Calculated properties

Q: What does r2SCAN give for LiNbO3 [R3c] (LiNbO3-type structure, in tension along [10-11], other stresses relaxed)?
A: The distance between the Li-O neighbours that the load stretches most (at 8.8% tensile strain) is 2.449 Å.

Task: estimate the r2SCAN result for LiTaO$_3$ (lithium metatantalate) [R3c] (LiNbO$_3$-type phase, stretched in the [10-11] direction under uniaxial stress conditions).
Answer: distance between the Li-O neighbours that the load stretches most (at 10% tensile strain) 2.652 Å and distance between the Li-O neighbours that the load stretches most (at 12.5% tensile strain) 2.957 Å